First-principles data

orthorhombic W₂Mo (001) surface (Fmmm), 13.4-Å-thick slab by PW91 => E_vac − EF 4.80 eV
hexagonal Zr₃Ru₃VSi₂ (10-10) surface (P-62m), 5.7-Å-thick slab by r2SCAN => E_vac − EF 3.61 eV
breithauptite (NiSb), (10-10) face, 10.3-Å-thick slab by LDA => E_vac − EF 4.61 eV
GeSiC (Imm2), (010) surface, 5.1 Å film by PBEsol => E_vac − EF 5.07 eV
monoclinic TiSn₂SSe₅ (Cm), free-standing 2D crystal, number of layers: 1 by LDA (remark: doubtful) => E_vac − EF 5.80 eV
cubic LuPd₃ (111) surface (Pm-3m), 6.9-Å-thick slab by PBEsol => E_vac − EF 4.43 eV
monoclinic CoCu (001) surface (P2/m), 18.2-Å-thick slab by r2SCAN => E_vac − EF 4.89 eV
HfVO₄, (110)-oriented film, ~7 Å thick ({100} of the parent tetragonal lattice), outermost O replaced by Se by HSE06 (remark: doubtful: this k-mesh is coarse for a metal) => E_vac − EF 6.10 eV
hexagonal MnTe (11-20) surface (P6₃/mmc), 4.2-Å-thick slab by PBE (remark: not the ground state) => E_vac − EF 4.78 eV [lab value: MnTe (P63/mmc): work function = 5.14 eV (film, UPS)]
Co2NiSi6 (Immm), (100) surface, 5.6 Å film by LDA => E_vac − EF 5.06 eV
orthorhombic Ni₃Sn (100) surface (Pmmn), 6.4-Å-thick slab by PBE => E_vac − EF 4.73 eV
cubic NbC (110) surface (F-43m), 5.1-Å-thick slab by PBE => E_vac − EF 3.90 eV [lab value: NbC (Fm-3m): work function = 3.8 eV]